Computed values

At the r2SCAN level, B2 MgO shows an electron Fröhlich coupling constant of 2.10, a polaronic binding energy of a conduction electron of 168 meV, an electron polaron effective mass of 0.47 m_0, a hole Fröhlich coupling constant of 4.61, an E_b (hole polaron) of 384 meV and a mean longitudinal optical phonon energy of 78 meV.
According to r2SCAN, MoRu3 in P-6m2 has a phonon energy at 50% accumulation of the 77 K electrical resistivity of 18 meV.
At the r2SCAN level, V7Ge in Pm-3 shows a λ_e-ph of 0.68, a partial λ of the lowest three phonon branches relative to λ_tot of 18 %, a superconducting critical temperature T_c of 6.4 K, an anisotropic T_c of 7.7 K, a critical temperature T_c estimated with McMillan's equation of 6.8 K and a T_c^AD of 7.0 K.
At the r²SCAN + spin-orbit coupling level, holes in InBF4 in Pmn21 shows a Seebeck coefficient at 900 K and a carrier concentration of 1e+18 cm⁻³ of 838 μV/K, a Seebeck coefficient at 900 K and a carrier concentration of 1e+19 cm⁻³ of 640 μV/K, a Seebeck coefficient at 900 K and a carrier concentration of 1e+20 cm⁻³ of 442 μV/K and a Seebeck coefficient at 900 K and a carrier concentration of 1e+21 cm⁻³ of 242 μV/K.
At the r2SCAN level, BaMg2S3 in Immm (at 300 K) shows a κ_lat of 3.4 W/m-K, an isotope-pure lattice thermal conductivity (LTC) of 3.4 W/m-K, a κ_ph with boundary scattering for 100 nm grains of 2.4 W/m-K, a lattice thermal diffusivity α_L of 2.1 mm²/s, a heat capacity at constant volume (C_v) of 1.64 MJ/(m³ K) and a specific-heat-weighted anharmonic phonon linewidth in percent of frequency of 2.9.
According to r²SCAN + spin-orbit coupling, CaRu2P2 in I4/mmm (remark: The undoped crystal's own electrons and holes change the coefficient by 10 μV/K or more up to 10²¹ per cm³ at 300 K, up to 10²¹ at 600 K and up to 10²¹ at 900 K, and the second set's often at heavier doping and lower temperature too. Those values, of which some even have their sign reversed, hang on the overlap, and on giving electrons and holes the same relaxation time. r2SCAN can close a real gap. HSE06 gives these bands no gap) has an undoped thermopower S at 300 K with relaxation time inversely proportional to the DOS of -2 μV/K, an undoped thermopower S at 600 K with relaxation time inversely proportional to the DOS of -4 μV/K and an undoped thermopower S at 900 K with relaxation time inversely proportional to the DOS of -7 μV/K.
According to HSE06 + spin-orbit coupling, hole-type charge carriers in ZrAs2 in Pnma has a (S²σ/τ)_max at T = 300 K of 3.4 ×10¹⁰ W/(m K² s), a (S²σ/τ)_max at T = 600 K of 7.7 ×10¹⁰ W/(m K² s) and a (S²σ/τ)_max at T = 900 K of 11 ×10¹⁰ W/(m K² s).
According to r²SCAN+U, Sr4CoMn2O9 in P1 has a root-mean-square displacement of manganese atoms along a at 298 K of 0.055 Å, a root-mean-square displacement of manganese atoms along b at 298 K of 0.063 Å, a u_rms of Mn along c at 298 K of 0.063 Å, a root-mean-square displacement of oxygen atoms along a at 298 K of 0.083 Å, a root-mean-square displacement of oxygen atoms along b at 298 K of 0.091 Å and a u_rms of O along c at 298 K of 0.092 Å.